First-principles data

According to HSE06 (partly with r²SCAN force constants) + T-matrix and Boltzmann transport, a Sn-for-C substitution (SnC) in 3C-SiC (1 × 10²⁰ neutral defects per cubic centimeter) (remark: the same calculation in r2SCAN missed its lab check) has a mean phonon-defect scattering rate from the force-constant change alone (2 THz) of 0.11 ns⁻¹, a mean phonon-defect scattering rate from the force-constant change alone (3 THz) of 0.63 ns⁻¹, a mean phonon-defect scattering rate from the force-constant change alone (4 THz) of 2.5 ns⁻¹, a mean phonon-defect scattering rate from the force-constant change alone (6 THz) of 28 ns⁻¹, a mean phonon-defect scattering rate from the force-constant change alone (8 THz) of 210 ns⁻¹ and a mean phonon-defect scattering rate from the force-constant change alone (12 THz) of 110 ns⁻¹.
According to HSE06 (partly with r²SCAN force constants) + T-matrix and Boltzmann transport, a Ga-for-Al substitution (GaAl) in zinc-blende AlP (1 × 10²⁰ neutral defects per cubic centimeter) (remark: the same calculation in r2SCAN missed its lab check) has a mean phonon-defect scattering rate from the force-constant change alone (1 THz) of 0.00081 ns⁻¹, a mean phonon-defect scattering rate from the force-constant change alone (1.5 THz) of 0.0048 ns⁻¹, a mean phonon-defect scattering rate from the force-constant change alone (2 THz) of 0.018 ns⁻¹, a mean phonon-defect scattering rate from the force-constant change alone (3 THz) of 0.14 ns⁻¹, a mean phonon-defect scattering rate from the force-constant change alone (4 THz) of 0.83 ns⁻¹ and a mean phonon-defect scattering rate from the force-constant change alone (6 THz) of 0.58 ns⁻¹.